At the PBEsol on r2SCAN+rVV10 geometries level, perovskite SrSnO3 ((001) film at +1% biaxial strain, space group Pnma, pseudocubic axes a ≤ b) (remark: not checked against measurements) shows an avg. Sr Born effective charge (BEC, aa component) of 2.55 e, a site-averaged b-axis Born effective charge of strontium of 2.55 e, a site-averaged BEC of Sr along c of 2.48 e, an avg. Sn Born effective charge (BEC, aa component) of 4.31 e, a site-averaged b-axis Born effective charge of tin of 4.31 e and a site-averaged BEC of Sn along c of 4.26 e.